C vacancy near the interface of nitridated SiO2 with the polar faces of 4H-SiC, 3.2 Å into the 4H-SiC from interface 2, the C face, (000-1), of 4H-SiC against nitrided SiO2, at a site bonded to 4 Si
functional: DFT-r2SCAN
remark: one site in one model; includes a wider rearrangement of the stack; the carrier is trapped on other atoms nearby; involves a charge that breaks a bond of the interface's own; not converged with the cell's size; the same calculation in HSE06 missed its lab check
Fermi level above the 4H-SiC VBM at which charge states +2 and +1 have equal formation energy: 0.51 eV